DFT results

CoSi (P213), B20 structure, in shear on (001) along [010], other stresses relaxed by RPBE (remark: not checked against measurements) -> engineering shear strain at the peak stress 16.7 %
amorphous oxide with a metal composition of In:Ga:Zn = 1:3:6, O atom (bonded to 2 Ga and 1 Zn; 3.17 Å from the defect) at interstitial H (charge -1; as H on metal; nearest metals Zn at 1.7 Å, Ga at 1.9 Å, Ga at 2.8 Å, In at 2.8 Å and Zn at 2.9 Å) by r²SCAN (remark: not checked against measurements; a learned potential made the glass; usually not the lowest form at this charge; without the cell's charged background, about 0.2 eV higher per unit of positive charge; with the core hole its sign may differ) -> initial-state O 1s binding-energy shift (relative to its element's mean in the defect-free film) 0.27 eV, initial-state O 1s binding-energy shift (relative to the same atom without the defect) 0.00 eV